First-principles data

With DFT-r2SCAN, we obtain for an ordered alloy formed by replacing 1 out of every 8 Ga atoms with Al in GaAs (gallium monoarsenide) [F-43m] (neutral Ga7AlAs8 cell of symmetry F-43m, in shear on (111) along [11-2], other stresses relaxed) a relative change in shear-plane spacing at 42% shear strain of -1.7 % and a relative change in shear-plane spacing at 45.5% shear strain of -2.0 %.
With DFT-r2SCAN, we obtain for Mo2C (molybdenum hemicarbide) [Pbcn] (ζ-Fe2N-type structure, axes a < c < b, in shear on (010) along [001], other stresses relaxed) a relative change in shear-plane spacing at 1.4% shear strain of 0.0 %, a relative change in shear-plane spacing at 3.5% shear strain of 0.0 %, a relative change in shear-plane spacing at 7% shear strain of 0.1 %, a relative change in shear-plane spacing at 10.5% shear strain of 0.1 %, a relative change in shear-plane spacing at 14% shear strain of 0.1 % and a relative change in shear-plane spacing at 17.5% shear strain of 0.1 %.
Calculations on Pd2Al3 [P-3m1] (D513 structure, in shear on (10-11) along [-12-10], other stresses relaxed) with DFT-r2SCAN (remark: the indices depend on the axes' setting, which may be turned 180° about c from the usual one; past the first instability in r2SCAN) yield a relative change in shear-plane spacing at 24.5% shear strain of 0.1 %, a relative change in shear-plane spacing at 25.7% shear strain of 0.0 %, a relative change in shear-plane spacing at 28% shear strain of -0.3 % and a relative change in shear-plane spacing at 31.5% shear strain of -0.5 %.
With DFT-r2SCAN, we obtain for Si (elemental silicon) [P63/mmc] (hexagonal-diamond structure, in shear on (0001) along [1-100], other stresses relaxed) a relative change in shear-plane spacing at 21% shear strain of -0.4 %, a relative change in shear-plane spacing at 24.5% shear strain of -0.8 %, a relative change in shear-plane spacing at 28% shear strain of -1.3 %, a relative change in shear-plane spacing at 31.5% shear strain of -1.9 % and a relative change in shear-plane spacing at 35% shear strain of -2.8 %.
With DFT-r2SCAN, we obtain for Ga2O3 [R-3c] (corundum-type structure, in shear on (0001) along [1-100], other stresses relaxed) a relative change in shear-plane spacing at 15.8% shear strain of 1.5 %, a relative change in shear-plane spacing at 17.5% shear strain of 1.9 %, a relative change in shear-plane spacing at 21% shear strain of 2.9 %, a relative change in shear-plane spacing at 24.5% shear strain of 4.2 % and a relative change in shear-plane spacing at 28% shear strain of 5.7 %.
With DFT-r2SCAN, we obtain for Al3Sc (scandium trialuminide) [Pm-3m] (L12 structure, under a constant hydrostatic pressure of 8 GPa, in shear on (111) along [11-2], other stresses relaxed, stress and strain counted from the hydrostatic state) a relative change in shear-plane spacing at 1.4% shear strain of 0.0 %, a relative change in shear-plane spacing at 3.5% shear strain of 0.1 %, a relative change in shear-plane spacing at 7% shear strain of 0.4 %, a relative change in shear-plane spacing at 10.5% shear strain of 0.9 %, a relative change in shear-plane spacing at 14% shear strain of 1.7 % and a relative change in shear-plane spacing at 17.5% shear strain of 2.5 %.
Calculations on RuSi (ruthenium monosilicide) [Pm-3m] (under a constant hydrostatic pressure of 4 GPa, in shear on (110) along [001], other stresses relaxed, stress and strain counted from the hydrostatic state) with DFT-r2SCAN (remark: past the first instability in r2SCAN) yield a relative change in shear-plane spacing at 14% shear strain of 2.0 %, a relative change in shear-plane spacing at 17.5% shear strain of 3.2 %, a relative change in shear-plane spacing at 21% shear strain of 4.5 %, a relative change in shear-plane spacing at 24.5% shear strain of 5.9 %, a relative change in shear-plane spacing at 28% shear strain of 7.3 % and a relative change in shear-plane spacing at 31.5% shear strain of 8.6 %.
With r²SCAN+rVV10, we obtain for ZrS2 (zirconium disulphide) [P-3m1] (1T polytype, in shear on (0001) along [2-1-10], other stresses relaxed) (remark: the indices depend on the axes' setting, which may be turned 180° about c from the usual one) a relative change in shear-plane spacing at 9.6% shear strain of 1.4 %, a relative change in shear-plane spacing at 10.5% shear strain of 1.6 % and a relative change in shear-plane spacing at 14% shear strain of 2.2 %.
With DFT-r2SCAN, we obtain for SiC (carborundum) [F-43m] (in biaxial tension in (111), equal strains in the plane, free along its normal) a perpendicular strain ε⊥ at an in-plane biaxial strain of 24% of -2.8 % and a perpendicular strain ε⊥ at an in-plane biaxial strain of 26% of -3.0 %.
With r²SCAN+rVV10, we obtain for SnS2 (stannic sulfide) [P-3m1] (1T polytype, in shear on (0001) along [2-1-10], other stresses relaxed) (remark: the indices depend on the axes' setting, which may be turned 180° about c from the usual one) a relative change in shear-plane spacing at 8.8% shear strain of 1.4 % and a relative change in shear-plane spacing at 10.5% shear strain of 1.8 %.
Calculations on InAs [F-43m] (under a constant hydrostatic tension of 2 GPa, in shear on (111) along [11-2], other stresses relaxed, stress and strain counted from the hydrostatic state) with DFT-r2SCAN yield a relative change in shear-plane spacing at 42% shear strain of -2.0 %, a relative change in shear-plane spacing at 45.5% shear strain of -2.5 % and a relative change in shear-plane spacing at 49% shear strain of -3.0 %.
Calculations on an ordered alloy formed by replacing 1 out of every 16 Ge atoms with Se in Ge (germanium) [Fd-3m] (neutral Ge15Se cell of symmetry F-43m, in shear on (111) along [11-2], other stresses relaxed) with DFT-r2SCAN yield a relative change in shear-plane spacing at 21% shear strain of 1.2 %, a relative change in shear-plane spacing at 24.5% shear strain of 1.0 %, a relative change in shear-plane spacing at 28% shear strain of 0.8 %, a relative change in shear-plane spacing at 31.5% shear strain of 0.5 %, a relative change in shear-plane spacing at 35% shear strain of 0.2 % and a relative change in shear-plane spacing at 35.9% shear strain of 0.1 %.
With DFT-r2SCAN, we obtain for SrF2 [Fm-3m] (fluorite-type structure, in shear on (001) along [100], other stresses relaxed) (remark: past the first instability in r2SCAN) a relative change in shear-plane spacing at 28% shear strain of 2.6 %, a relative change in shear-plane spacing at 31.5% shear strain of 3.7 %, a relative change in shear-plane spacing at 35% shear strain of 4.9 %, a relative change in shear-plane spacing at 38.5% shear strain of 6.3 %, a relative change in shear-plane spacing at 42% shear strain of 7.5 % and a relative change in shear-plane spacing at 45.5% shear strain of 8.9 %.
With DFT-r2SCAN, we obtain for PdSi [Pnma] (MnP-type structure, axes b < a < c, in shear on (010) along [100], other stresses relaxed) a relative change in shear-plane spacing at 21% shear strain of 4.4 %, a relative change in shear-plane spacing at 24.5% shear strain of 5.1 % and a relative change in shear-plane spacing at 28% shear strain of 5.9 %.
Calculations on Ru2Al3 [I4/mmm] (Os2Al3-type structure, in shear on (010) along [100], other stresses relaxed) with DFT-r2SCAN yield a relative change in shear-plane spacing at 21% shear strain of 2.3 %.
With DFT-r2SCAN, we obtain for CuI (cuprous iodide) [F-43m] (in shear on (111) along [11-2], other stresses relaxed) a relative change in shear-plane spacing at 1.4% shear strain of 0.0 %, a relative change in shear-plane spacing at 3.5% shear strain of 0.0 %, a relative change in shear-plane spacing at 7% shear strain of 0.0 %, a relative change in shear-plane spacing at 10.5% shear strain of -0.1 %, a relative change in shear-plane spacing at 14% shear strain of -0.2 % and a relative change in shear-plane spacing at 17.5% shear strain of -0.4 %.